Computed values

[DFT (r2SCAN)] Ta5Nb2MoC8 (C2/m), Ti substituting for Ta (site 1 of 4), 1 in 10: substitution energy = -1.0 eV
[BEEF-vdW] Ruddlesden-Popper Ba2ZrO4 (I4/mmm), Sr substituting for Ba, 1 in 10 (remark: doubtful: it includes the strain energy of another functional's geometry): substitution energy = 0.1 eV
[AM05] orthorhombic Sr2Ag3ZnAl4 (C222), Mg_Ag defect (4-fold site), 1 out of 9: substitution energy = 0.5 eV
[DFT (PBEsol)] MnNi3 (P63/mmc), Cd substituting for Mn, 1 in 6: substitution energy = 1.0 eV
[DFT (PBEsol)] trigonal Ca3YAl8 (P3m1), Si_Al defect (site 3 of 4), 1 out of 24: substitution energy = -0.1 eV
[rev-vdW-DF2] Ba2IrCu (R3m), Au substituting for Cu, 1 in 7 (remark: doubtful: it includes the strain energy of another functional's geometry): substitution energy = -0.5 eV
[hybrid DFT (HSE06)] monoclinic Ba2CaMoO6 (C2/m), S_O defect (4-fold site), 1 out of 18 (remark: doubtful: it includes the strain energy of another functional's geometry): substitution energy = 2.9 eV
[SevenNet-l3i5 (machine-learned potential)] cubic ScFeGa3 (Pm-3m), Si_Ga defect (10-fold site), 1 out of 18: substitution energy = -0.3 eV
[DFT (r2SCAN)] alpha′-Ag3In (Pm-3m), As substituting for In, 1 in 8: substitution energy = 0.6 eV
[DFT (r2SCAN)] tetragonal Cs2NbOCl5 (I4mm), Se_Cl defect (site 1 of 2), 1 out of 20: substitution energy = 3.2 eV
[DFT-LDA] double perovskite Ba2NiOsO6, N_O defect, 1 out of 24 (remark: doubtful: it includes the strain energy of another functional's geometry): substitution energy = 2.6 eV
[PET-OMat-S+D3(BJ) (machine-learned potential)] triclinic RbC2O2 (P-1), Si_C defect, 1 out of 12: substitution energy = 0.5 eV
[LAK] 4H-silicon carbide, Cd_Si defect (site 2 of 2), 1 out of 16 (remark: doubtful: it includes the strain energy of another functional's geometry): substitution energy = 6.2 eV
[DFT (r2SCAN)] orthorhombic BTO, Au_Ti defect, 1 out of 6: substitution energy = 11.1 eV
[r2SCAN+SOC] tetragonal AgIn5Te8 (P-42m), Sb_Te defect (next to 1 Ag and 2 In), 1 out of 16 (remark: doubtful: it includes the strain energy of another functional's geometry): substitution energy = 1.1 eV
[HSE06+D3(BJ)] hexagonal InAl3Te4 (P63mc), As_Te defect (site 1 of 4), 1 out of 24 (remark: doubtful: it includes the strain energy of another functional's geometry): substitution energy = 1.0 eV
[r2SCAN+D3(BJ)] Mg2SiO4 (Cmc21), C substituting for O (site 1 of 4), 1 in 24: substitution energy = 8.6 eV
[optPBE-vdW] cubic LaCu4Ga (F-43m), Zn_Cu defect, 1 out of 16: substitution energy = 0.2 eV
[DFT (PBEsol)] monoclinic zirconium germanate (C2/c), Fe_Zr defect, 1 out of 4 (remark: doubtful: it relaxed to a cell whose proportions differ from the given one's by over 8%): substitution energy = 9.6 eV
[r2SCAN-L] hexagonal V2WB6 (P6/mmm), Ti_V defect, 1 out of 6 (remark: doubtful: it includes the strain energy of another functional's geometry): substitution energy = -1.2 eV
[DFT (r2SCAN)] orthorhombic Cd2Zn3O5 (Imm2), Ag_Cd defect, 1 out of 6: substitution energy = 2.9 eV
[hybrid DFT (HSE06)] monoclinic La3IrPt (C2/m), Fe_Pt defect, 1 out of 6: substitution energy = 4.8 eV
[DFT (r2SCAN)] TaSe3 (P21/m), Mg substituting for Ta (site 2 of 2), 1 in 8 (remark: doubtful: it includes the strain energy of another functional's geometry): substitution energy = 1.7 eV
[r2SCAN+SOC] MgZrAu6 (C2/m), Ti substituting for Zr, 1 in 4 (remark: doubtful: it includes the strain energy of another functional's geometry): substitution energy = 0.7 eV